GaBNP (P-6m2)
functional: PET-OMat-S+D3(BJ) (machine-learned potential)
mean atomic volume: 15.7 A^3/atom

ErHo$_2$FeB$_7$ (Cmcm)
functional: GGA-PBE
formation energy per atom: -0.63 eV/atom